DFT results

| compound | symmetry | method | remark | formation energy from the elements [eV atom⁻¹] |
|---|---|---|---|---|
| Pd8Ag | I4/mmm | HSE06 | - | -0.03 |
| LaYO4 | Cm | OFR2 | - | -3.08 |
| HgMg2ZnSeTe3 | Amm2 | MACE-MPA-0 (machine-learned potential) | - | -0.64 |
| InGa2SbAs2 | Cm | PBEsol | - | -0.20 |
| Mo3RhPt2 | P4/mmm | WC | - | -0.27 |
| Ba2Cu3P | Pmm2 | PET-OMat-S (machine-learned potential) | - | -0.32 |
| Co4NbV3 | I4/mmm | RPA@r²SCAN | - | -0.03 |
| La2NiSn | R3m | r2SCAN | - | -0.46 |
| Y2TaVO8 | I-4m2 | OFR2 | - | -3.19 |
| Au4SbPBi2 | I-4 | r²SCAN+SOC | doubtful: it includes the strain energy of another functional's geometry | 0.10 |
| Tl2SnTe | I-42d | PBEsol | - | 0.07 |
| Ti4AuC2S | P-6m2 | OFR2 | doubtful: it includes the strain energy of another functional's geometry | -1.09 |
| ScNbAs | P4/nmm | PET-OMAD-S (machine-learned potential) | - | -0.89 |
| Ti2TaSn | Fm-3m | LAK | - | -0.12 |
| BaSrMgAs2 | Cmc21 | MACE-MPA-0 (machine-learned potential) | - | -1.06 |
| ordered Al0.25Ga0.75P | P3m1 | r2SCAN | - | -0.57 |